Computed values

C12F8N4S2 (C2/m, monoclinic); r2SCAN+rVV10 (remark: doubtful); mean electron effective mass: 1.82 m_e